Simulation summary

* anatase TiO2, (101) film at -0.5% biaxial strain, space group C2/m, the ideal anatase cell's axes: PBEsol (remark: the same calculation in r2SCAN+rVV10 missed its lab check; r2SCAN+rVV10 missed a lab check of how strain shifts anatase's soft mode) soft-mode wavenumber along a 218 cm⁻¹, b-axis soft-mode frequency 237 cm⁻¹, frequency of the soft mode polarized along c 330 cm⁻¹, relative contribution of the soft mode to the lattice dielectric constant along a 0.83, soft-mode fraction of the ionic dielectric tensor component ε_ion,bb 0.78, fraction of the c-axis ionic permittivity due to the soft mode 1
* (101)-oriented TiO2/SiO2 superlattice in the rutile structure, 2 and 1 cation planes in turn, stress-free, space group P21/c, the ideal rutile cell's axes: PBEsol (remark: the same calculation in r2SCAN+rVV10 missed its lab check; undoped rutile TiO2 comes out much too soft) soft-mode wavenumber along a 180 cm⁻¹, b-axis soft-mode frequency 203 cm⁻¹, frequency of the soft mode polarized along c 222 cm⁻¹, relative contribution of the soft mode to the lattice dielectric constant along a 0.21, soft-mode fraction of the ionic dielectric tensor component ε_ion,bb 0.65, fraction of the c-axis ionic permittivity due to the soft mode 0.45
* Sr3Ti2O7:La,Na (RP structure, 2 La_Sr and 2 Na_Sr per 2 f.u.), lowest arrangement found, stress-free, space group Cc, the ideal Ruddlesden-Popper cell's axes a ≤ b: PBEsol (remark: the same calculation in r2SCAN+rVV10 missed its lab check; the cell is polar, so this may be a frozen ferroelectric's response) soft-mode wavenumber along a 85 cm⁻¹, b-axis soft-mode frequency 85 cm⁻¹, frequency of the soft mode polarized along c 160 cm⁻¹, relative contribution of the soft mode to the lattice dielectric constant along a 0.10, soft-mode fraction of the ionic dielectric tensor component ε_ion,bb 0.10, fraction of the c-axis ionic permittivity due to the soft mode 0.11
* (110)-oriented SrTiO3/BaTiO3 perovskite superlattice, 1 and 1 cation planes in turn, stress-free, space group Pm, pseudocubic axes a ≤ b: PBEsol (remark: the same calculation in r2SCAN+rVV10 missed its lab check; the cell is polar, so this may be a frozen ferroelectric's response; omits the quantum motion that keeps real SrTiO3 non-polar) soft-mode wavenumber along a 94 cm⁻¹, b-axis soft-mode frequency 94 cm⁻¹, frequency of the soft mode polarized along c 84 cm⁻¹, relative contribution of the soft mode to the lattice dielectric constant along a 0.17, soft-mode fraction of the ionic dielectric tensor component ε_ion,bb 0.17, fraction of the c-axis ionic permittivity due to the soft mode 0.65
* MgO/BeO superlattice (rock salt, (110) orientation), 7 and 1 cation planes in turn, stress-free, space group Pm, pseudocubic axes a ≤ b: r²SCAN+rVV10 (remark: this method missed its lab check) soft-mode wavenumber along a 422 cm⁻¹, b-axis soft-mode frequency 422 cm⁻¹, frequency of the soft mode polarized along c 390 cm⁻¹, relative contribution of the soft mode to the lattice dielectric constant along a 0.25, soft-mode fraction of the ionic dielectric tensor component ε_ion,bb 0.25, fraction of the c-axis ionic permittivity due to the soft mode 0.11
* Ca-doped, O-deficient anatase TiO2 (1 Ca_Ti + 1 V_O in 16 f.u.), lowest arrangement found, stress-free, space group Pm, the ideal anatase cell's axes a ≤ b: LDA (remark: the same calculation in r2SCAN+rVV10 missed its lab check; functionals give different space groups; the cell is polar, so this may be a frozen ferroelectric's response) soft-mode wavenumber along a 146 cm⁻¹, b-axis soft-mode frequency 38 cm⁻¹, frequency of the soft mode polarized along c 316 cm⁻¹, relative contribution of the soft mode to the lattice dielectric constant along a 0.23, soft-mode fraction of the ionic dielectric tensor component ε_ion,bb 0.58, fraction of the c-axis ionic permittivity due to the soft mode 0.21
* perovskite-structured CaTiO3, (001) film clamped to the lattice of SrVO3, space group P21/m, pseudocubic axes a ≤ b: LDA (remark: the same calculation in r2SCAN+rVV10 missed its lab check; r2SCAN+rVV10 missed a lab check of how strain shifts anatase's soft mode) soft-mode wavenumber along a 98 cm⁻¹, b-axis soft-mode frequency 86 cm⁻¹, frequency of the soft mode polarized along c 118 cm⁻¹, relative contribution of the soft mode to the lattice dielectric constant along a 0.88, soft-mode fraction of the ionic dielectric tensor component ε_ion,bb 0.68, fraction of the c-axis ionic permittivity due to the soft mode 0.79
* (101)-oriented TiO2/GeO2 superlattice in the rutile structure, 1 and 1 cation planes in turn, stress-free, space group P21/c, the ideal rutile cell's axes: PBEsol (remark: the same calculation in r2SCAN+rVV10 missed its lab check; undoped rutile TiO2 comes out much too soft) soft-mode wavenumber along a 30 cm⁻¹, b-axis soft-mode frequency 29 cm⁻¹, frequency of the soft mode polarized along c 30 cm⁻¹, relative contribution of the soft mode to the lattice dielectric constant along a 0.97, soft-mode fraction of the ionic dielectric tensor component ε_ion,bb 0.96, fraction of the c-axis ionic permittivity due to the soft mode 0.63